Formula, Symmetry, Case, Functional, Remark, Highest optical phonon frequency at Γ [cm^-1]
Au2Pd3Mg, P-3m1, -, PET-OMat-S (machine-learned potential), without LO-TO splitting, 227
AgLaOSe, P4/nmm, [001] axis strained uniaxially by +2%, vdW-DF2, without LO-TO splitting, 407
AgCaI5Br, P1, -, PBEsol, without LO-TO splitting, 191
NbTaAsP, Pc, -, r2SCAN, without LO-TO splitting, 376
HfNiN2, I41/amd, -, r2SCAN, not the ground state; doubtful; without LO-TO splitting, 610
LaCuGa2, R-3m, on the lattice of LaAuGa2, PBEsol, without LO-TO splitting, 164
CdAs2, I4122, "+1.6% uniaxial strain along [001], other dimensions held", PBEsol, without LO-TO splitting, 249
Ag2SrGeS4, I222, -, r2SCAN, without LO-TO splitting, 389
VAgBaLiSe4, I-4, -, PET-OMat-S (machine-learned potential), without LO-TO splitting, 316
In2NP, P3m1, +0.75% biaxial strain in the (0001) plane, SevenNet-0+D3(BJ) (machine-learned potential), without LO-TO splitting, 472
PtKO6I, P312, "(11-20) biaxial strain, ε = -0.75%", PBEsol, without LO-TO splitting, 650
Sn3MgSr, I-4m2, -, HSE06, without LO-TO splitting, 188
YGa6AlN8, P-42m, -, PET-OMAD-S (machine-learned potential), without LO-TO splitting, 721
BaAs2B2O7, R32, -, SevenNet-l3i5+D3(BJ) (machine-learned potential), without LO-TO splitting, 1120
Al4PAs2Sb, P-4m2, -, GFN1-xTB (tight binding), without LO-TO splitting, 405
HfPtPdCu, I-4m2, -, MACE-MPA-0 (machine-learned potential), without LO-TO splitting, 166
CdHgZn4S6, P3m1, -, PET-OMat-S (machine-learned potential), without LO-TO splitting, 321
TaSr2NO3, Cmcm, -, HSE06, without LO-TO splitting, 1005
Ni3Mg2Si Laves phase, -, -, PET-OMat-S (machine-learned potential), without LO-TO splitting, 422
Bi2OSe2, C2/m, -, HSE06+D3(BJ), without LO-TO splitting, 557
TiNI, P4/nmm, -, r2SCAN+D3(BJ), without LO-TO splitting, 666
AgW4, I4/mmm, -, PBEsol, without LO-TO splitting, 215
Pd2AgIn4Sr, Immm, -, HSE06, without LO-TO splitting, 166
SnCaC4N4S4, C2, keeping the CaPbC4N4S4 lattice, r2SCAN, without LO-TO splitting, 2127